amorphous InGaZnO_x (In/Ga/Zn molar ratio 5/1/6), In atom (with a share of the trapped electrons; neighbours O at 2.14, 2.19, 2.23 and 2.35 Å; nearest metal Zn at 2.53 Å; 2.51 Å from the defect) at interstitial H (charge -1; as a hydroxyl; nearest metals Zn at 2.3 Å, Zn at 2.4 Å, Zn at 2.5 Å, In at 2.5 Å and Zn at 2.8 Å) by LAK on r²SCAN geometries (remark: such values missed their lab check, which had only other elements; a learned potential made the glass; it may ionize in a larger cell; metals trap two of the electrons, and in HSE06 such forms are almost never as stable as charge +1) => quadrupole coupling C_Q of ¹¹⁵In -383 MHz, field-gradient asymmetry η 0.68
HfZrO4 (hafnium zirconium oxide) [Pc, monoclinic], Mg–F defect pair (Mg_Hf–F_O), polar orthorhombic phase, Hf and Zr in alternate (001) planes, charge 0, spin 1/2, on the O site with 1 Hf and 2 Zr at a mean 2.11 Å, about C1 symmetry, nucleus: O with 2 Hf at 2.02 to 2.21 Å and 1 Zr at 2.17 Å, 2.6 Å from the atom with the most spin by r²SCAN on HSE06 geometries (remark: this charge is never the stable one) => quadrupole coupling eQVzz/h of ¹⁷O 1.69 MHz, net spin on the atom (in its Voronoi cell) 0.090 electrons
HI dissociation (HI* → H* + I*) on TaSi2(10-12), Si terminated, at an I precoverage of 6.5 per nm², periodic surface cell of 1.53 square nanometres by r²SCAN+rVV10//rev-vdW-DF2 (remark: the same calculation in rev-vdW-DF2 missed its lab check on clean surfaces' barriers; the surface itself rearranges; the barrier may be too high, as the path starts above the reactants' lowest state; the layer rearranges into a higher form than its reference, and a lower one may exist; the search may have missed a lower arrangement of the layer) => reverse activation barrier from the separately adsorbed products 1.11 eV
Si, Na–Au defect pair (Na_i–Au_Si), charge -1, spin 1/2, about C1 symmetry, nucleus: Au with 4 Si at 2.33 to 2.50 Å and 1 Na at 2.57 Å, part of the defect, 2.5 Å from the atom with the most spin by PBEsol on HSE06 geometries => net spin on the atom (in its Voronoi cell) 0.155 electrons
near-interfacial V_O defect with one N atom added, a-ZrO2 on a-SiO2, at a depth of 1.2 Å in amorphous ZrO2 from interface 1 by DFT-HSE06 (remark: one site in one model; a metastable level; the defect moves or rebonds away from this site; includes a wider rearrangement of the stack; this method missed its lab check) => transition level above valence band of amorphous ZrO2 (+2/+1) 2.52 eV, transition level above valence band of amorphous ZrO2 (+1/0) 2.31 eV
Al(Me-amd)I2 on the Al-terminated NiAl(100) slab, Me-amd: N,N'-dimethylacetamidinate by optB88-vdW//rev-vdW-DF2 (remark: the same calculation in rev-vdW-DF2 missed its lab check on binding energies; a bond is so stretched that an adsorbate may be little more than its pieces) => harmonic free energy of adsorption at 10 Pa (200 °C) -2.13 eV, harmonic free energy of adsorption at 10 Pa (300 °C) -1.78 eV, harmonic free energy of adsorption at 10 Pa (400 °C) -1.43 eV
amorphous gallium zinc oxide with an atomic Ga:Zn ratio of 1:2, Ga atom (bonded to 4 O; 3.21 Å from the defect) at an O vacancy holding two H (charge 0; as two H on metals; the missing O was bonded to 1 Ga and 3 Zn; nearest metals Zn at 2.0 Å, Ga at 2.2 Å, Zn at 2.3 Å, Zn at 2.3 Å and Ga at 3.3 Å) by DFT-r2SCAN (remark: such values missed their lab check; a learned potential made the glass) => quadrupole coupling C_Q of ⁷¹Ga -3.0 MHz, field-gradient asymmetry η 0.60
amorphous indium gallium oxide with an atomic In:Ga ratio of 1:5, Ga atom (bonded to 4 O; 3.14 Å from the defect) at an O vacancy with one H 4.1 Å away (charge +1; as H on metal; the missing O was bonded to 3 Ga; the metals nearest to the vacant site are Ga at 2.2 Å, Ga at 2.6 Å, Ga at 2.9 Å, Ga at 3.1 Å and Ga at 3.1 Å) by DFT-r2SCAN (remark: not checked against measurements; a learned potential made the glass; without the cell's charged background, about 0.2 eV higher per unit of positive charge; with the core hole its sign may differ) => initial-state Ga 1s binding-energy shift (relative to its element's mean in the defect-free film) 0.96 eV, initial-state Ga 1s binding-energy shift (relative to the same atom without the defect) 0.41 eV
GaN (gallium nitride), Cd–Cd defect pair (Cd_Ga–Cd_Ga), lowest-energy configuration for each charge state by DFT-HSE06 (remark: not checked against measurements) => change in formation energy at a hydrostatic volume change of -1.5% (charge -1, Fermi level at the valence band top) 320 meV, change in formation energy at a hydrostatic volume change of +1.5% (charge -1, Fermi level at the valence band top) -314 meV, change in formation energy at -2% biaxial strain in the (001) plane (charge -1, Fermi level at the valence band top) 630 meV, change in formation energy at +2% biaxial strain in the (001) plane (charge -1, Fermi level at the valence band top) -820 meV, change in formation energy at -1% strain under uniaxial stress along [100] in the most favourable orientation (charge -1, Fermi level at the valence band top) 66 meV, change in formation energy at +1% strain under uniaxial stress along [100] in the most favourable orientation (charge -1, Fermi level at the valence band top) -160 meV
reaction CH2NH2* → CH2* + NH2* on Al-terminated D0₂₃-ZrAl3(110) by harmonic transition-state theory on r²SCAN+rVV10//rev-vdW-DF2 (remark: the same calculation in rev-vdW-DF2 missed its lab check on barriers) => log10 of the forward rate constant in s⁻¹ (200 °C) -3.0, log10 of the forward rate constant in s⁻¹ (300 °C) 0.1, log10 of the forward rate constant in s⁻¹ (400 °C) 2.3, log10 of the backward rate constant in s⁻¹ (300 °C, per site at unit coverages) -12.3
amorphous InGaZnO_x (In/Ga/Zn molar ratio 10/1/1), In atom (with a share of the trapped electrons; neighbours O at 2.09, 2.16, 2.33 and 2.50 Å; nearest metal In at 2.88 Å; 5.89 Å from the defect) at interstitial H (charge -1; as a hydroxyl; nearest metals In at 2.4 Å, In at 2.7 Å, In at 2.8 Å, Ga at 2.9 Å and In at 3.4 Å) by DFT-r2SCAN (remark: not checked against measurements; a learned potential made the glass; the structure isn't a minimum in HSE06; it may ionize in a larger cell; metals trap two of the electrons, and in HSE06 such forms are almost never as stable as charge +1; includes a lasting rearrangement of the glass; without the cell's charged background, about 0.2 eV higher per unit of positive charge; with the core hole its sign may differ) => initial-state In 1s binding-energy shift (relative to its element's mean in the defect-free film) 0.10 eV, initial-state In 1s binding-energy shift (relative to the same atom without the defect) 0.10 eV
HfO2 (hafnium oxide), primary knock-on hafnium atom, baddeleyite-type monoclinic phase, a < b < c, β = 99°, 7 O neighbours, 192 atoms at 0 K, PKA launched ≈3° from [001], at 31° to the closest bond vector, impact parameter 1.1 Å to the O atom 1.8 Å along the path, one run with a 39.1 eV PKA by PBEsol on r²SCAN geometries (remark: not checked against measurements) => energy stored in the relaxed damage 9.37 eV
molybdenite (MoS2) [P63/mmc, hexagonal], O–N defect pair (O_S–N_S), 2H polytype, at the measured lattice, charge -1, C3v symmetry, local vibrational mode: the 2nd highest of 3, 2-fold degenerate by RPBE => harmonic wavenumber 530 cm-1
TiSi2 (titanium silicide) [Fddd, orthorhombic], interstitial S atom (S_i), a further low-energy defect structure, host Si dislodged to an off-lattice position by S taking its site, 5 Ti and 7 Si around the S atom, which lies 0.06 Å from the closest ideal Si site by r²SCAN+rVV10 on rescaled r²SCAN geometries (remark: not checked against measurements; the lowest interstitial has a host atom off its site, which may take a high barrier to reach) => relative energy (above r2SCAN's most stable site, which has S next to 5 Ti and 4 Si, host Si displaced off the lattice sites; without zero-point energy) 0.08 eV
amorphous InGaZnO_x (In/Ga/Zn molar ratio 2/3/1), O atom (bonded to 3 Ga at 1.83 to 1.89 Å), pristine, quenched model 8 by r²SCAN with semicore states (remark: such values missed their lab check; a learned potential made the glass) => quadrupole coupling C_Q of ¹⁷O 5.84 MHz
a single Mn adatom on bare MgO(100) by r²SCAN+rVV10 => distance to the nearest O atom (at its lowest site) 2.03 Å, height above the clean surface's outermost atom (at its lowest site) 2.20 Å, Bader charge (at its lowest site) 0.01 e, magnitude of its Hirshfeld spin moment (at its lowest site) 4.93 μB